DFT results

DFT-r2SCAN gives an extra Ag atom in amorphous SiO2 (charge -1, mean over cells' lowest sites) (remark: this method missed its lab check; a learned potential made the glass) a nearest-neighbor distance of Ag of 2.41 Å.

rev-vdW-DF2 predicts that the surface reaction AlH(N(CH₃)₂)(ads) → AlH(ads) + N(CH₃)₂(ads) on Al₃Ta(110) with Al termination (remark: this method puts whole depositions too far uphill) has a reaction energy relative to isolated adsorbed species, without coadsorbate interactions of 0.52 eV.

RPBE//r2SCAN+rVV10 predicts that the etch step (*Si)3SiH + MeOH(g) → (*Si)3Si(OCH3) + H2(g) (MeOH replacing H) on Si(111) with one H bonded to every outermost Si atom (1.15 nm² supercell) (remark: not checked against measurements) has an energy of adsorption before the reaction step (negative if bound) of 0.15 eV, a ΔE (separated reactants → separated products) of -0.30 eV, an energy of reaction from the isolated reactants to the adsorbed products, without desorption of -0.28 eV and a desorption energy of the volatile product of -0.01 eV.

PBE0-D3(BJ)//ωB97X-D3(BJ) predicts that the gas-phase dissociative electron attachment e⁻ + SiMe2F → SiMeF + CH3⁻ (remark: not checked against measurements) has a thermochemical threshold at 0 K of 2.57 eV.

RPBE//rev-vdW-DF2 gives Mo(CO)2(NO) adsorbed on Mo(110) (remark: the same calculation in rev-vdW-DF2 missed its lab check; some starts fell apart, so it may be short-lived) a formation energy relative to Mo(s), CH₄(g), H₂O(g), NH₃(g) and H₂(g) of 4.14 eV.

r2SCAN ΔSCF on HSE06 geometries gives an O atom (bonded to 2 Ga at 1.94 to 2.12 Å, 1 Zn at 2.05 Å and 1 In at 2.18 Å; 6.6 Å into the amorphous InGaZnO4 from the interface) in a stack of bilayer of a-SiO₂ on top of a-InGaZnO₄ (remark: atoms' shifts narrowly missed their lab check; one small model of the interface) an O 1s chemical shift from the average binding energy in the bulk-like region of the amorphous InGaZnO₄ of 0.29 eV.

RPBE on rescaled r2SCAN geometries gives cleavage along the (111) plane of metallic rhodium (Rh) (Fm3̄m, no. 225) (cut across the 2.19 Å interlayer gap) (remark: not checked against measurements) a work of cleavage into two relaxed (1×1) surfaces of 3.65 J/m^2, a rigid decohesion energy (sum over both surfaces, no relaxation) of 3.69 J/m^2 and a maximum traction under rigid separation (estimated at the r2SCAN peak-traction opening) of 29.8 GPa.

r2SCAN ΔSCF on r2SCAN+rVV10 geometries gives a Ru atom (in O2Ru; bonded to 2 O, and to 2 Ru of the surface) of reacted RuO4 (split into O2Ru (on Ru) and 2 × O (on Ru)) on Ru(0001), with a quarter layer of O in hcp hollows (2×2) (coverage 0.99 per nm²) (remark: not checked against measurements; other products may be lower; less sure for a transition metal in a compound) a shift in Ru 3d5/2 core ionisation energy (binding energy plus adsorbate-free surface work function) relative to ruthenium attached to 4 O in RuO₄ gas of -9.20 eV, a Ru 3d5/2 binding-energy shift excluding final-state relaxation, with the pre-adsorption surface work function added (reference: Ru bonded to 4 O in gas-phase RuO₄) of -4.95 eV and a screening contribution to the Ru 3d5/2 binding energy shift with respect to Ru bound to 4 O in gaseous RuO₄, with the work function of the adsorbate-free surface added of -4.25 eV.